Simulation summary

MgCdSe2 in P21/m by r2SCAN → average distance from the Cd site to its 3 nearest neighbors 2.557 angstrom